MnPd2Pb (space group Fm-3m), +2.4% (001) biaxial strain
functional: TM
V/N: 16.9 Å3/atom